| formula | space group | case | functional | E<sub>vac</sub> − E<sub>CBM</sub> [eV] | expt. |
|---|---|---|---|---|---|
| La<sub>3</sub>Os<sub>2</sub>O<sub>10</sub> | No. 12 | (0 0 1) slab, Os-terminated, with 2 O, O, O, 2 La, O, O, 2 O, Os and O beneath, from the bulk band edges | HSE | 5.83 | - |
| chalcopyrite Ga<sub>0.5</sub>Al<sub>0.5</sub>P | - | (0 0 1) slab, terminated by a half layer of P, with GaAl beneath, from the bulk band edges | HSE | 3.85 | - |
| MgCd<sub>2</sub>ZnSe<sub>4</sub> | No. 82 | (1 0 2) slab, MgCd<sub>2</sub>ZnSe<sub>3</sub>-terminated, with Se beneath, from the bulk band edges | HSE | 4.23 | - |
| Sr4Ti3IrO12 | P4/m | (001) surface, ending in Ti2O4 over Sr2O2, from the bulk band edges | r²SCAN | 5.22 | - |
| YWO<sub>4</sub> | No. 65 | (1 3 1) slab, O-terminated, with YWO<sub>2</sub> beneath, from the bulk band edges | HSE | 3.06 | - |
| gamma-tellurium dioxide | - | (0 1 0) slab, Te-terminated, with O beneath, from the bulk band edges | HSE | 2.16 | - |
| SrAs | No. 189 | (10-10) slab, Sr-terminated, with 2 As, Sr and Sr<sub>2</sub>As<sub>2</sub> beneath, from the bulk band edges | HSE | 2.67 | - |
| La2ZnSnO6 | R-3 | (10-14) surface, ending in 2 O over La2ZnSnO2, from the bulk band edges | HSE | 2.07 | - |
| SrHgGeSe4 | Ama2 | (110) surface, ending in 2 Se over 2 Se and Hg, from the bulk band edges | HSE | 3.90 | - |
| zinc oxide | No. 186 | (11-20) slab, ZnO-terminated, with ZnO beneath, from the bulk band edges | HSE | 4.51 | ZnO (wurtzite, P63mc): electron affinity = 4.35 eV |
| Cu<sub>2</sub>MgSiSe<sub>2</sub>S<sub>2</sub> | No. 42 | (1 1 2) slab, MgSiSeS-terminated, with Cu<sub>2</sub>SeS beneath, from the bulk band edges | HSE | 3.57 | - |
| ZnAl2Se4 | Fd-3m | (110) surface, ending in half a plane of Se over half a plane of Al, half a plane of Se and ZnAlSe2, from the bulk band edges | r²SCAN | 4.45 | - |
| tin(II) oxide carbodiimide | No. 56 | (0 0 1) slab, terminated by a half layer of O, with N beneath, from the bulk band edges | HSE | 3.62 | - |
| Sr<sub>2</sub>Fe<sub>2</sub>OSe<sub>2</sub>F<sub>2</sub> | No. 139 | (0 0 1) slab, terminated by a half layer of Se, with Sr beneath, from the bulk band edges | HSE | 3.64 | - |
| Hg2Cd2ZnTe5 | I-4m2 | (100) surface, ending in Hg2Cd2ZnTe5 over Hg2Cd2ZnTe5, from the bulk band edges | r2SCAN+rVV10 | 4.76 | - |
| KH2PO2 | C2/c | (001) surface, ending in H over O, from the bulk band edges | HSE | 0.19 | - |